Simulation summary

| Compound | Symmetry | Functional | Result |
|---|---|---|---|
| Cs$_{2}$NiI$_{6}$ | Fm$\bar{3}$m | r²SCAN | magnetization M 0.00 μB/atom |
| TlSbSe$_{2}$ | P4/mmm | r2SCAN+rVV10 | ρ 7.90 g/cm3; formation energy ΔE$_{cp}$ relative to the most competing phases 284 meV per atom; crystal binding energy relative to isolated atoms 2.74 eV per atom; DOS at the Fermi level 0.30 per eV per atom |